Q: What does HSE06 give for a Si–H defect pair (Si(Ge)–Hᵢ) in germanium (spin magnetic moments of 0 and 1 μB in charge states +1 and 0, respectively) (remark: one charge is never the lowest (negative U); such barriers missed their lab check, and real ones can be far lower)?
A: The classical barrier for hole capture at charge state 0 (configuration-coordinate diagram) is 1.59 eV.

Q: What does r2SCAN give for Co on Ge's site in rutile GeO2 [P42/mnm] (net spin 0 μB at charge -1 and 1 μB at charge -2, in a metastable form at charge -2) (remark: a lower electronic state was found; a real capture probably passes through an excited state; one charge would lose its carrier to a band; such barriers missed their lab check, and real ones can be far lower)?
A: The electron capture barrier E_b (classical, CCD, initial charge state q = -1) is 0.80 eV and the classical barrier for hole capture at charge state -2 (configuration-coordinate diagram) is 1.45 eV.

Q: What does HSE06 give for an Al dopant on a Sn site (Al(Sn)) in cassiterite (tin dioxide) (spin magnetic moments of 1 and 0 μB in charge states 0 and -1, respectively) (remark: the carrier changes its orbital on the way; such barriers missed their lab check, and real ones can be far lower)?
A: The electron capture barrier E_b (classical, CCD, initial charge state q = 0) is 0.13 eV.

Task: estimate the DD-r2SCAN result for a Ti–N defect pair (Ti(Hf)–Nᵢ) in monoclinic hafnium oxide (total spin moment of 1 μB in the -2 charge state and 0 μB in the -3 charge state, with a metastable structure in the -2 charge state) (remark: one charge is never the lowest (negative U); the same atoms are lower as another defect; such barriers missed their lab check, and real ones can be far lower).
Answer: electron capture barrier E_b (classical, CCD, initial charge state q = -2) 0.65 eV and Marcus barrier height for electron trapping at the defect with charge -2 0.28 eV

Task: estimate the HISS result for a N–vacancy defect pair (N(C)–V(Si)) in 4H-silicon carbide [P6₃mc, #186] (hexagonal C site plus cubic (k) Si site, M(q = -2) = 1 μ_B, M(q = -3) = 0 μ_B) (remark: such barriers missed their lab check, and real ones can be far lower).
Answer: electron capture barrier E_b (classical, CCD, initial charge state q = -2) 0.01 eV and Marcus barrier height for electron trapping at the defect with charge -2 0.01 eV

Task: estimate the DD-r2SCAN result for a Ge dopant on a Zn site (Ge(Zn)) in zinc blende ZnS [F-43m, #216] (spin magnetic moments of 1 and 0 μB in charge states +1 and 0, respectively) (remark: from an extrapolated curve; such barriers missed their lab check, and real ones can be far lower).
Answer: electron capture barrier E_b (classical, CCD, initial charge state q = +1) 0.62 eV

Q: What does HSE06 give for a Ca–P defect pair (Ca(Ga)–P(N)) in gallium nitride (spin magnetic moments of 1 and 0 μB in charge states 0 and -1, respectively) (remark: the pair isn't bound at some charges; such barriers missed their lab check, and real ones can be far lower)?
A: The electron capture barrier E_b (classical, CCD, initial charge state q = 0) is 1.03 eV, the Marcus barrier height for electron trapping at the defect with charge 0 is 1.14 eV and the nonradiative hole capture barrier in the Marcus approximation, charge state -1 before capture is 0.14 eV.

Q: What does HISS give for a Nb dopant on a Ga site (Nb(Ga)) in gallium phosphide (spin magnetic moments of 2 and 1 μB in charge states 0 and -1, respectively) (remark: the spin is unsure; such barriers missed their lab check, and real ones can be far lower)?
A: The electron capture barrier E_b (classical, CCD, initial charge state q = 0) is 0.00 eV and the Marcus barrier height for electron trapping at the defect with charge 0 is 0.00 eV.